| compound | system | method | remark | result |
|---|---|---|---|---|
| m-HfO<sub>2</sub> (P21/c) | epitaxial constraint: polar phase (101), biaxial strain -2%, orientation chosen by lowest energy for this phase | HSE06 on r2SCAN+rVV10 geometries | not checked against measurements; the monoclinic phase is strongly distorted | calculated band gap E<sub>g</sub> 6.30 eV |
| ZrO<sub>2</sub> + 6.25 at.% Y (cation basis), orthorhombic Pbca, antipolar, with 1.56% of O sites empty to balance the dopant charge | lattice-matched to the polar phase's (001) plane under -1% biaxial strain, own minimum-energy orientation, cation disorder from a single Zr<sub>30</sub>Y<sub>2</sub>O<sub>63</sub> SQS | r2SCAN+rVV10 | not checked against measurements | calculated band gap E<sub>g</sub> (counting any defect levels) 3.81 eV |
| Pca21-phase Hf<sub>0.5</sub>Zr<sub>0.5</sub>O<sub>2</sub> doped with 12.5% Al and 6.25% Ti (cation-site basis) and containing 3.12% compensating O vacancies (O-site basis) | zero external stress, one special quasi-random Hf<sub>13</sub>Zr<sub>13</sub>Al<sub>4</sub>Ti<sub>2</sub>O<sub>62</sub> cell, domain-wall-free switching with interchange of the spacer and polar layers | HSE06 on r2SCAN+rVV10 geometries | a more distorted form of the stress-free polar phase is lower | calculated band gap E<sub>g</sub> (at the transition state) 4.76 eV |
| polar Pca2₁ phase of HfO<sub>2</sub> with 6.25 cat.% Gd and 6.25 cat.% Ta | zero stress, one Hf<sub>28</sub>Gd<sub>2</sub>Ta<sub>2</sub>O<sub>64</sub> SQS supercell, coherent switching path through the t-phase | HSE06 on r2SCAN+rVV10 geometries | 4f levels left out | calculated band gap E<sub>g</sub> (at the transition state) 5.55 eV |
| tetragonal (P42/nmc) Hf0.5Zr0.5O2 with Ba on 3.12% of the cation sites and compensating vacancies on 1.56% of the O sites | clamped to the polar phase's (111) plane at -1% biaxial strain, in its own lowest orientation, one quasi-random Zr16Hf15BaO63 cell | HSE06 on r2SCAN+rVV10 geometries | not checked against measurements; the tetragonal cell is distorted, and is tetragonal only on average | calculated band gap E<sub>g</sub> (counting any defect levels) 5.54 eV |
| antipolar orthorhombic (Pbca) Hf<sub>0.5</sub>Zr<sub>0.5</sub>O<sub>2</sub> where Ge occupies 3.12% of the cation sites and uncompensated vacancies occupy 1.56% of the O sites | unstressed, disorder represented by a single Zr<sub>16</sub>Hf<sub>15</sub>GeO<sub>63</sub> quasirandom cell | HSE06 on r2SCAN+rVV10 geometries | not checked against measurements | calculated band gap E<sub>g</sub> (counting any defect levels) 3.86 eV |
| AlN (wurtzite), Ca content 8.33% and V content 4.17% of cation sites | unstressed, disorder represented by a single Al<sub>42</sub>Ca<sub>4</sub>V<sub>2</sub>N<sub>48</sub> quasirandom cell | HSE06 on r2SCAN+rVV10 geometries | this method missed its lab check | calculated band gap E<sub>g</sub> (counting any defect levels) 2.43 eV |
| wurtzite Ga<sub>0.75</sub>Sc<sub>0.25</sub>N doped with 12.5% Lu on the cation sites | zero stress, single Ga<sub>30</sub>Sc<sub>12</sub>Lu<sub>6</sub>N<sub>48</sub> SQS, lowest-energy unconstrained switching path found, 48 f.u. reversed | HSE06 on r2SCAN+rVV10 geometries | - | calculated band gap E<sub>g</sub> (at the transition state) 3.04 eV |
| wurtzite GaN doped with 16.7% La on the cation sites | film orientation (0001), biaxial strain +2%, one Ga<sub>40</sub>La<sub>8</sub>N<sub>48</sub> SQS, switching path: uniform, via layered hexagonal | HSE06 on r2SCAN+rVV10 geometries | - | calculated band gap E<sub>g</sub> (at the transition state) 2.28 eV |
| layered hexagonal (held flat) Al0.67Sc0.33N with La on 16.7% of the cation sites | stress-free, one quasi-random Al24Sc16La8N48 cell | HSE06 on r2SCAN+rVV10 geometries | this method missed its lab check | calculated band gap E<sub>g</sub> (counting any defect levels) 2.12 eV |
| scandium-doped ZrO<sub>2</sub> in the polar Pca2_1 phase, Sc on 6.25% of cation sites with compensating V_O on 1.56% of O sites | lattice-matched to the polar phase's (001) plane under -3% biaxial strain, own minimum-energy orientation, cation disorder from a single Zr<sub>30</sub>Sc<sub>2</sub>O<sub>63</sub> SQS | DFT-r2SCAN | not checked against measurements | calculated band gap E<sub>g</sub> (counting any defect levels) 3.89 eV |
| TiO<sub>2</sub> in the rutile structure | (100) film clamped to the lattice of RuO2, space group Pnn2 | DFT-PBEsol | not checked against measurements | calculated band gap E<sub>g</sub> 2.08 eV |